Calculated properties

SnGeSeS (Pm), superlattice period 2 + 2 by DFT (PBE) => mean distance from S to its 6 nearest neighbours 2.878 Å, mean distance from Se to its 6 nearest neighbours 2.954 Å
Ta2Nb2C2TeS (Pmn21), superlattice period 2 + 2 by DFT (PBE) => mean distance from S to its 6 nearest neighbours 2.566 Å